r2SCAN on HSE06 geometries run on diamond cubic Si (Fd-3m), Bi on Si's site next to Se on Si's site, charge 0, spin 1/2, about C3v symmetry, nucleus: Bi with 3 Si at 2.62 to 2.63 Å and 1 Se at 3.16 Å, part of the defect, 3.86 Å from the atom with the most spin (remark: probably depends on the cell's size; rough, as it's sensitive to the k-mesh; the isotropic part lacks core polarization) finished: isotropic ²⁰⁹Bi hyperfine coupling a = 245 MHz, axial ²⁰⁹Bi hyperfine coupling b (A∥ = a + 2b) = 1.98 MHz
PBEsol on HSE06 geometries run on diamond-cubic Ge, V_Ge–Bi_Ge complex, at the measured lattice, charge -2, spin 1/2, about Cs symmetry, nucleus: Bi with 4 Ge at 2.73 to 3.20 Å, part of the defect, 3.29 Å from the atom with the most spin (remark: probably depends on the cell's size; sensitive to the k-mesh; the isotropic part lacks core polarization) finished: isotropic ²⁰⁹Bi hyperfine coupling a = -32.1 MHz, axial ²⁰⁹Bi hyperfine coupling b (A∥ = a + 2b) = -1.17 MHz
DD-PBE0 on HSE06 geometries run on β-Ga₂O₃ (C2/m), Bi_Ga, charge +1, spin 1/2, on the Ga site with 6 O at a mean 2.00 Å, about Cs symmetry, nucleus: Bi with 6 O at 2.14 to 2.25 Å, part of the defect and with the most spin (remark: the isotropic part lacks core polarization) finished: isotropic ²⁰⁹Bi hyperfine coupling a = 30268 MHz, axial ²⁰⁹Bi hyperfine coupling b (A∥ = a + 2b) = -10.0 MHz